Simulation summary

1. tetragonal SnO (001)/tetragonal Cu2S (101) heterojunction: r²SCAN+rVV10 with HSE06 band edges valence-band offset (SnO minus Cu2S) 0.0736 eV, conduction-band offset (SnO minus Cu2S) -1.00 eV
2. I4/mmm TiAl3(101) on Pmn21 Cu2HgSiS4(010): r²SCAN+rVV10 with HSE06 band edges (remark: this method failed a lab check: a barrier's change between two metals on one substrate) E_c − E_F at the interface 0.410 eV, E_F − E_v at the interface 1.23 eV
3. tetragonal TaO2 (100)/cubic MgO (100): r²SCAN+rVV10 with HSE06 band edges (remark: this method failed a lab check: a barrier's change between two metals on one substrate) E_c − E_F at the interface 2.90 eV, E_F − E_v at the interface 3.79 eV
4. hexagonal MoSe2 (0001)/rhombohedral CrGeTe3 (0001) heterojunction: r²SCAN+rVV10 with HSE06 band edges valence-band offset (MoSe2 minus CrGeTe3) -0.323 eV